Computed values

Crystal; Space group; System; Theory; Remark; Result
wurtzite CdTe; P6_3mc, #186; under uniaxial strain of -0.5% in the [1-100] direction; bond-order (force field); -; "strain energy per atom 0.118 meV per atom; axial stress under uniaxial loading (tensile positive) -0.199 GPa"
WTiO4; P21/c; +2% uniaxial strain along [100], other dimensions held; PET-OMat-S (machine-learned potential); -; "strain energy per atom 4.399 meV per atom; axial stress under uniaxial loading (tensile positive) 6.003 GPa"
Ti6CN5; P2/m, #10; (001) plane strained biaxially by +2.4%; CHGNet 0.3.0 (machine-learned potential); -; "strain energy per atom 10.14 meV per atom; average in-plane stress (σ_xx + σ_yy)/2 (tensile > 0) 7.002 GPa"
cubic diamond (C); -; (001) plane strained biaxially by -2%; CHGNet 0.3.0 (machine-learned potential); -; "strain energy per atom 8.417 meV per atom; average in-plane stress (σ_xx + σ_yy)/2 (tensile > 0) -12.33 GPa"
Ba3ZrTi2O9; Pmm2, #25; under uniaxial strain of -2% in the [001] direction; PET-OMAD-S (machine-learned potential); -; "strain energy per atom 2.726 meV per atom; axial stress under uniaxial loading (tensile positive) -3.372 GPa"
orthorhombic perovskite SrZrO3; Pnma, #62; +1.5% [010] uniaxial strain, lateral dimensions fixed; DFT (PBEsol); -; "strain energy per atom 2.542 meV per atom; axial stress under uniaxial loading (tensile positive) 4.061 GPa"
CdSnO3; C2/m; -1% biaxial strain in the (010) plane; SevenNet-l3i5 (machine-learned potential); -; "strain energy per atom 1.665 meV per atom; average in-plane stress (σ_xx + σ_yy)/2 (tensile > 0) -1.847 GPa"
TaNbO5; Pm, #6; under uniaxial strain of -2.25% in the [100] direction; MACE-MPA-0 (machine-learned potential); doubtful; "strain energy per atom 4.058 meV per atom; axial stress under uniaxial loading (tensile positive) -3.977 GPa"
BaAl4; I4/mmm, #139; (001) plane strained biaxially by +4.5%; SevenNet-l3i5 (machine-learned potential); -; "strain energy per atom 16.99 meV per atom; average in-plane stress (σ_xx + σ_yy)/2 (tensile > 0) 2.387 GPa"
SnO2; C2, #5; (001) plane strained biaxially by -1%; PET-OMAD-S (machine-learned potential); -; "strain energy per atom 0.506 meV per atom; average in-plane stress (σ_xx + σ_yy)/2 (tensile > 0) -0.290 GPa"
LuCrO3; Pnma; +3% biaxial strain in the (001) plane; DFT (PBEsol); "not the ground state; doubtful"; strain energy per atom 20.00 meV per atom
Pb2FeNbO6; P4/mmm, #123; (001) plane strained biaxially by +0.8%; MACE-MPA-0 (machine-learned potential); -; "strain energy per atom 1.510 meV per atom; average in-plane stress (σ_xx + σ_yy)/2 (tensile > 0) 2.229 GPa"
MgZn3O4; Pmm2; -1.6% uniaxial strain along [100]; DFT (PBE); -; "strain energy per atom 1.231 meV per atom; axial stress under uniaxial loading (tensile positive) -1.932 GPa"
TiSi2O6; C2; +0.5% biaxial strain in the (100) plane; MACE-MPA-0 (machine-learned potential); -; "strain energy per atom 0.174 meV per atom; average in-plane stress (σ_xx + σ_yy)/2 (tensile > 0) 0.358 GPa"
NbWAl10; P312; +1.5% biaxial strain in the (0001) plane; MACE-MPA-0 (machine-learned potential); -; "strain energy per atom 5.711 meV per atom; average in-plane stress (σ_xx + σ_yy)/2 (tensile > 0) 3.799 GPa"
bct Sn; I4/mmm; -1.2% biaxial strain in the (110) plane; GFN1-xTB (tight binding); doubtful: it relaxed to a cell whose proportions differ from the given one's by over 8%; "strain energy per atom 4.789 meV per atom; average in-plane stress (σ_xx + σ_yy)/2 (tensile > 0) -2.514 GPa"